Compound & Symmetry & Case & Method & Softest optical mode frequency at q = 0 (negative if unstable) [cm⁻¹] \\
\hline
RbCl2 & C2/m & on the lattice of CsCl2 & r2SCAN & 23.11 \\